DFT results

Q: What does PBEsol give for the band of the O-H stretch of hydrogen-bonded OH bonded to Si (the higher in wavenumber of 2 such; one mode per cell) at the reacting site after the step O-SiMe3* + SiH(NMe2)3 → O-SiH(NMe2)2* + SiMe3(NMe2) (earlier: SiMe3(NMe2) binds at O-H and loses NMe2 as HNMe2) on α-cristobalite SiO2(101) with a single-silanol density of 4.9 nm⁻² (1.6 nm² cell) (remark: not checked against measurements; the product may have lower forms; rough, from few k-points)?
A: The infrared intensity (per cell, summed over both in-plane directions) is 1100 km/mol.